We ran r2SCAN+U on CoBa3O5 [#140] and found that its net spin moment is 0.00 μB/atom.

When AgZn2AlTe4 [I-42m] is calculated with r2SCAN and r2SCAN+rVV10 (remark: signs depend on the cell's orientation), the ionic contribution to the electro-optic coefficient r41 is 0.39 pm/V and the ionic contribution to the electro-optic coefficient r63 is 0.21 pm/V.

We ran HSE06 with spin–orbit coupling on electron carriers in CuLa2S4 [#14] and found that its Seebeck coefficient α for a doping density of 1e+18/cm³ at room temperature is -667 μV/K, its Seebeck coefficient α for a doping density of 1e+19/cm³ at room temperature is -469 μV/K, its Seebeck coefficient α for a doping density of 1e+20/cm³ at room temperature is -274 μV/K and its Seebeck coefficient α for a doping density of 1e+21/cm³ at room temperature is -89 μV/K.

We ran r2SCAN with spin–orbit coupling on holes in MgHgSi2P4 [I-4] and found that its peak thermoelectric power factor per relaxation time at room temperature is 44 ×10¹⁰ W/(m K² s), its peak thermoelectric power factor per relaxation time at 600 K is 71 ×10¹⁰ W/(m K² s) and its peak thermoelectric power factor per relaxation time at 900 K is 78 ×10¹⁰ W/(m K² s).

When SiAsS [#2] (at 300 K) is calculated with r2SCAN+rVV10, the lattice component of thermal conductivity (κ_l) is 9.4 W/(m·K), the isotopically pure lattice thermal conductivity is 9.5 W/(m·K), the polycrystalline lattice thermal conductivity (100 nm grain size) is 5.3 W/(m·K), the phonon thermal diffusivity D_ph is 6.2 mm²/s, the volumetric heat capacity at constant volume is 1.53 MJ/(m³ K) and the heat-capacity-weighted anharmonic linewidth (% of frequency) is 0.88.

When HfGa5La3O14 [#150] is calculated with DFT-r2SCAN (remark: signs depend on the cell's orientation), the piezoelectric stress constant (e11) is -0.24 C/m2 and the piezoelectric stress constant (e14) is 0.22 C/m2.

When C2H9N4NaO3S [#2] is calculated with r2SCAN and r2SCAN+rVV10, the electronic dielectric constant is 2.54, the ionic dielectric constant is 1.66, the real part of the refractive index is 1.60, the birefringence Δn is 0.201, the electronic zero-frequency reflectivity R(0) is 0.053 and the α_e is 15.7 Å³ per formula unit.

When OsGe2 (osmium digermanide) [#12] is calculated with HSE06 with spin–orbit coupling, the intrinsic Seebeck coefficient along the direction of highest electrical conductivity at room temperature is 317 μV/K, the intrinsic Seebeck coefficient along the direction of highest electrical conductivity at 600 K is 211 μV/K, the intrinsic Seebeck coefficient along the direction of highest electrical conductivity at 900 K is 177 μV/K, the zero-doping Seebeck coefficient at room temperature in the second most conductive principal direction is -44 μV/K, the zero-doping Seebeck coefficient at 600 K in the second most conductive principal direction is -58 μV/K and the zero-doping Seebeck coefficient at 900 K in the second most conductive principal direction is -72 μV/K.

When Mo2V2O11 [#166] is calculated with r2SCAN+rVV10 (remark: has imaginary modes), the softest phonon mode frequency (negative if unstable) is -460 cm⁻¹, the largest phonon frequency in the Brillouin zone is 1035 cm⁻¹ and the ω_LO,max at Γ is 1035 cm⁻¹.

When NbAg3Te4 [#215] is calculated with r2SCAN+rVV10, the one-dimensional r.m.s. amplitude of vibration of silver atoms at 298 K is 0.162 angstrom, the one-dimensional r.m.s. amplitude of vibration of niobium atoms at 298 K is 0.110 angstrom and the one-dimensional r.m.s. amplitude of vibration of tellurium atoms at 298 K is 0.140 angstrom.

When BaMnSnF6 [P3] is calculated with r2SCAN+U, the one-dimensional r.m.s. amplitude of vibration of barium atoms at 298 K is 0.107 angstrom, the one-dimensional r.m.s. amplitude of vibration of manganese atoms at 298 K is 0.111 angstrom, the one-dimensional r.m.s. amplitude of vibration of tin atoms at 298 K is 0.110 angstrom and the one-dimensional r.m.s. amplitude of vibration of fluorine atoms at 298 K is 0.139 angstrom.

When SnVO4 [I41md] is calculated with r2SCAN+U, the u_rms,∥c(Sn, 298 K) is 0.052 angstrom, the √⟨u_⊥c²⟩ of Sn at 298 K is 0.060 angstrom, the u_rms,∥c(V, 298 K) is 0.058 angstrom, the √⟨u_⊥c²⟩ of V at 298 K is 0.078 angstrom, the u_rms,∥c(O, 298 K) is 0.065 angstrom and the √⟨u_⊥c²⟩ of O at 298 K is 0.076 angstrom.

When AlCuP2S6 [#146] is calculated with DFT-r2SCAN, the NLO coefficient d_powder is 5.12 pm/V, the maximum second-order NLO coefficient d for co-polarized fundamental and SH waves is 7.31 pm/V and the Miller's delta is 0.035 pm/V.

We ran r2SCAN with spin–orbit coupling on hole-type charge carriers in Bi3LaS6 [#11] (remark: The undoped crystal's own electrons and holes change the coefficient by 10 μV/K or more up to 10¹⁸ per cm³ at 900 K, and the second set's often at heavier doping and lower temperature too. Those values hang on the gap, and on giving electrons and holes the same relaxation time. r2SCAN usually makes a gap too narrow. HSE06 gives these bands a gap of 1.32 eV) and found that its Seebeck coefficient α for a doping density of 1e+18/cm³ at 600 K is 671 μV/K, its Seebeck coefficient α for a doping density of 1e+19/cm³ at 600 K is 474 μV/K, its Seebeck coefficient α for a doping density of 1e+20/cm³ at 600 K is 280 μV/K and its Seebeck coefficient α for a doping density of 1e+21/cm³ at 600 K is 100 μV/K.

When LaYO4 [#8] is calculated with DFT-r2SCAN, the refractive index for polarisation parallel to the b-axis is 1.970, the index of refraction (polarization at polar angle 36° from z, azimuth 0° from x) is 1.978 and the index of refraction (polarization at polar angle 54° from z, azimuth 180° from x) is 2.077.

We ran DFT-r2SCAN on Ru3Ti2Sb2 [#160] (at 300 K) and found that its median mean free path (MFP) of heat-conducting phonons is 48 nm, its median heat-carrier speed is 2.9 km/s and its median relaxation time τ of the heat carriers is 16 ps.

We ran r2SCAN with spin–orbit coupling on hole-type charge carriers in γ-triphosphorus pentanitride and found that its Seebeck coefficient α for a doping density of 1e+18/cm³ at 900 K is 768 μV/K, its Seebeck coefficient α for a doping density of 1e+19/cm³ at 900 K is 570 μV/K, its Seebeck coefficient α for a doping density of 1e+20/cm³ at 900 K is 372 μV/K and its Seebeck coefficient α for a doping density of 1e+21/cm³ at 900 K is 179 μV/K.

We ran r2SCAN+rVV10 and r2SCAN on Ag2SiTe3 [#9] (remark: signs depend on the cell's orientation) and found that its piezoelectric stress constant (e31) is 0.14 C/m2, its piezoelectric stress constant (e32) is -0.01 C/m2, its piezoelectric stress constant (e33) is 0.01 C/m2 and its piezoelectric stress constant (e35) is -0.07 C/m2.

We ran r2SCAN and r2SCAN+rVV10 on In2S3 (indium(III) sulfide) [#44] and found that its frequency of the highest polar LO mode is 386 cm⁻¹.

We ran HSE06 with spin–orbit coupling on holes in Na4MgSi2Se6 [C2] and found that its Seebeck coefficient α for a doping density of 1e+18/cm³ at 900 K is 763 μV/K, its Seebeck coefficient α for a doping density of 1e+19/cm³ at 900 K is 565 μV/K, its Seebeck coefficient α for a doping density of 1e+20/cm³ at 900 K is 366 μV/K and its Seebeck coefficient α for a doping density of 1e+21/cm³ at 900 K is 170 μV/K.

We ran r2SCAN+rVV10 on Tb2BaS4 [#62] (at 600 K) and found that its lattice component of thermal conductivity (κ_l) is 1.8 W/(m·K), its isotopically pure lattice thermal conductivity is 1.8 W/(m·K), its polycrystalline lattice thermal conductivity (100 nm grain size) is 1.4 W/(m·K), its phonon thermal diffusivity D_ph is 1.1 mm²/s, its volumetric heat capacity at constant volume is 1.59 MJ/(m³ K) and its heat-capacity-weighted anharmonic linewidth (% of frequency) is 3.9.

When gamma-Zr(H2PO4)(PO4)·2H2O is calculated with r2SCAN+rVV10 and r2SCAN, the electron Fröhlich coupling constant is 11.3 and the averaged LO-phonon energy E_LO is 72 meV.

When SnHgCu2Se2S2 [#5] is calculated with r2SCAN with spin–orbit coupling (remark: The undoped crystal's own electrons and holes change the coefficient by 10 μV/K or more up to 10¹⁹ per cm³ at 300 K, up to 10²⁰ at 600 K and up to 10²⁰ at 900 K, and the second set's often at heavier doping and lower temperature too. Those values, of which some even have their sign reversed, hang on the gap, and on giving electrons and holes the same relaxation time. r2SCAN can close a real gap. HSE06 gives these bands a gap of 0.49 eV), the undoped electrical conductivity over relaxation time at room temperature is 0.80 ×10¹⁸ per Ω m s, the undoped electrical conductivity over relaxation time at 600 K is 2.2 ×10¹⁸ per Ω m s and the undoped electrical conductivity over relaxation time at 900 K is 4.2 ×10¹⁸ per Ω m s.

When Li4GeS4 (lithium thiogermanate) [#62] is calculated with DFT-r2SCAN, the averaged LO-phonon energy E_LO is 33 meV.

When hole-type charge carriers in SnPbS3 [#62] is calculated with r2SCAN with spin–orbit coupling (remark: The undoped crystal's own electrons and holes change the coefficient by 10 μV/K or more up to 10¹⁸ per cm³ at 900 K, and the second set's often at heavier doping and lower temperature too. Those values hang on the gap, and on giving electrons and holes the same relaxation time. r2SCAN usually makes a gap too narrow. HSE06 gives these bands a gap of 1.56 eV), the Seebeck coefficient α for a doping density of 1e+18/cm³ at 600 K is 606 μV/K, the Seebeck coefficient α for a doping density of 1e+19/cm³ at 600 K is 408 μV/K, the Seebeck coefficient α for a doping density of 1e+20/cm³ at 600 K is 214 μV/K and the Seebeck coefficient α for a doping density of 1e+21/cm³ at 600 K is 46 μV/K.

We ran DFT-r2SCAN on RuPtYBa3O9 [#12] (at 300 K) and found that its upper cut-off frequency enclosing 50% of the integrated spectral thermal conductivity κ(ω) is 51 cm⁻¹ and its upper cut-off frequency enclosing 90% of the integrated spectral thermal conductivity κ(ω) is 208 cm⁻¹.

We ran r2SCAN+U on V3O5 (trivanadium pentoxide) [#13] and found that its phonon free energy at 50 K is 73 meV atom⁻¹, its phonon free energy at 100 K is 72 meV atom⁻¹, its phonon free energy at 200 K is 66 meV atom⁻¹, its phonon free energy at 298 K is 54 meV atom⁻¹, its phonon free energy at 600 K is -19 meV atom⁻¹ and its phonon free energy at 1000 K is -171 meV atom⁻¹.

We ran r2SCAN with spin–orbit coupling on In2Te3 (indium(III) telluride) [#9] (remark: The undoped crystal's own electrons and holes change the coefficient by 10 μV/K or more up to 10¹⁸ per cm³ at 900 K, and the second set's often at heavier doping and lower temperature too. Those values hang on the gap, and on giving electrons and holes the same relaxation time. r2SCAN usually makes a gap too narrow. HSE06 gives these bands a gap of 1.03 eV) and found that its intrinsic conductivity per unit relaxation time (σ/τ) along the best-conducting principal axis at T = 600 K is 0.0023 ×10¹⁸ per Ω m s, its intrinsic conductivity per unit relaxation time (σ/τ) along the best-conducting principal axis at T = 900 K is 0.047 ×10¹⁸ per Ω m s, its undoped electrical conductivity over relaxation time along the second principal axis at 600 K is 0.0017 ×10¹⁸ per Ω m s, its undoped electrical conductivity over relaxation time along the second principal axis at 900 K is 0.037 ×10¹⁸ per Ω m s, its electrical conductivity divided by relaxation time (undoped, third-best conducting axis, 600 K) is 0.0015 ×10¹⁸ per Ω m s and its electrical conductivity divided by relaxation time (undoped, third-best conducting axis, 900 K) is 0.034 ×10¹⁸ per Ω m s.

We ran DFT-r2SCAN on beta-zinc orthoarsenite (at 600 K) and found that its upper cut-off frequency enclosing 50% of the integrated spectral thermal conductivity κ(ω) is 35 cm⁻¹ and its upper cut-off frequency enclosing 90% of the integrated spectral thermal conductivity κ(ω) is 114 cm⁻¹.

We ran r2SCAN and r2SCAN+rVV10 on Mg(BF4)2 (magnesium tetrafluoroborate) [#12] and found that its electronic dielectric constant is 1.82, its ionic dielectric constant is 1.75, its real part of the refractive index is 1.35, its birefringence Δn is 0.002, its electronic zero-frequency reflectivity R(0) is 0.022 and its α_e is 6.23 Å³ per formula unit.

When BaAl4S7 [Pmn21] (at 300 K) is calculated with DFT-r2SCAN, the lattice contribution to the thermal conductivity parallel to a is 0.74 W/(m·K), the κ_ph ∥ b is 1.2 W/(m·K) and the LTC along the c-axis is 1.4 W/(m·K).

We ran HSE06 with spin–orbit coupling on hole-type charge carriers in WSrBa2O6 [#12] and found that its Seebeck coefficient α for a doping density of 1e+18/cm³ at room temperature is 679 μV/K, its Seebeck coefficient α for a doping density of 1e+19/cm³ at room temperature is 482 μV/K, its Seebeck coefficient α for a doping density of 1e+20/cm³ at room temperature is 292 μV/K and its Seebeck coefficient α for a doping density of 1e+21/cm³ at room temperature is 142 μV/K.